Calculated properties

## Ca₄FeO₅ [R3̄m]
r2SCAN+U results
remark: the magnetic order is undecided
net spin moment: 0.00 μB per atom

## RbI₂Br [Pnma]
r2SCAN+rVV10 results
V/N: 39.1 Å³ per atom

## orthorhombic KCaF₃ [Pnma]
r2SCAN+rVV10 results
calculated energy band gap: 7.65 eV
observed: band gap = 10.86 eV

## Sr₃Co₂O₅(OH)₂·2H₂O [P1]
r2SCAN+rVV10 results
maximum atomic magnetic moment μ_max: 2.62 Bohr magnetons
magnetization: 0.00 T
energy gain of the FM state over the most stable alternative spin configuration: -187 meV per magnetic atom

## KPt₂AlO₆ [C2/m]
r2SCAN+rVV10 results
V/N: 14.6 Å³ per atom

## LiMoF₆ [P1̄]
r2SCAN+U results
remark: the magnetic order is undecided
net spin moment: 0.12 μB per atom

## Ca2RuH6 [Fm-3m]
r2SCAN meta-GGA results
crystal density: 3.35 g cm⁻³
energy relative to competing phases: -265 meV per atom
atomisation energy per atom: 3.43 eV atom⁻¹
observed: density = 3.32 g/cm³ (fluorite-type metal lattice)

## CsAuSe [Cmcm]
HSE06 hybrid DFT results
E_form: -0.86 eV atom⁻¹

## CaNb₂O₄ [Pmc2₁]
r2SCAN meta-GGA results
crystal density: 5.46 g cm⁻³
energy relative to competing phases: 26 meV per atom
atomisation energy per atom: 6.66 eV atom⁻¹

## LiFePO₄ [Pnma]
r2SCAN+U results
crystal density: 3.60 g cm⁻³
observed: density = 3.6 g/cm³ (triphylite)

## EuAu₂ [Imma]
DFT (PBE) results
net spin moment: 2.33 μB per atom

## Sr₁₄Al₈Ge₃ [R3̄]
r2SCAN meta-GGA results
calculated energy band gap: 0.17 eV

## AgAlO₂ [P6₃/mmc]
r2SCAN+rVV10 results
crystal density: 6.35 g cm⁻³
energy relative to competing phases: -60 meV per atom
atomisation energy per atom: 5.38 eV atom⁻¹

## Zr2Tl [I4/mcm]
r2SCAN meta-GGA results
K0: 104 GPa

## BaAcTeF3 [P4/nmm]
r2SCAN+rVV10 results
crystal density: 6.74 g cm⁻³
energy relative to competing phases: 129 meV per atom
atomisation energy per atom: 5.53 eV atom⁻¹

## Ca4CoO5 [R-3m]
r2SCAN+U results
energy relative to competing phases: 30 meV per atom

## Na₅Cd₄Pb₁₁ [P4/mmm]
r2SCAN meta-GGA results
E_form: -0.14 eV atom⁻¹

## KBiTe₂ [R3̄m]
HSE06 hybrid DFT results
calculated energy band gap: 1.60 eV

## LaNiSb [P6₃/mmc], non-spin-polarized
r2SCAN meta-GGA results
E_form: -0.97 eV atom⁻¹

## cubic CsClO₄
QSGW with the vertex results
Eg (QSGW with vertex corrections): 9.99 eV
smallest direct gap in vertex-corrected quasiparticle self-consistent GW: 10.02 eV

## K₂FeVBr₆ [P2₁/c]
r2SCAN+U results
net spin moment: 0.70 μB per atom

## YFeSbO6 [P312]
r2SCAN+U results
remark: the magnetic order is undecided
maximum atomic magnetic moment μ_max: 3.38 Bohr magnetons
magnetization: 0.42 T
energy gain of the FM state over the most stable alternative spin configuration: 1 meV per magnetic atom

## KHf₂O₃N [Cmcm]
DFT (PBE) results
net spin moment: 0.00 μB per atom

## Y₂CrO₄ [Immm]
r2SCAN+U results
maximum atomic magnetic moment μ_max: 2.93 Bohr magnetons
magnetization: 0.00 T
energy gain of the FM state over the most stable alternative spin configuration: -133 meV per magnetic atom